Calculated properties

[RPBE//rev-vdW-DF2] reaction AlH2(dmap)* → AlH(dmap)* + H* on Al/Cu-terminated θ-CuAl2(101), dmap: 1-dimethylamino-2-propoxide (remark: the path may not begin at the reactant's pose): transition-state energy relative to the gas-phase reactant = -0.28 eV